- monoclinic hafnium dioxide [P21/c], F on the O site neighboring H in an interstitial position, at the O site with 4 Hf neighbors (average distance 2.20 Å), spin moment 1 μB in the -1 charge state and 0 μB in the -2 charge state, with the -1 charge state in a metastable structure: r2SCAN (remark: it has rearranged away from the named sites; one charge is never the lowest (negative U); such barriers missed their lab check, and real ones can be far lower) classical barrier for electron capture at charge state -1 (configuration-coordinate diagram) 0.13 eV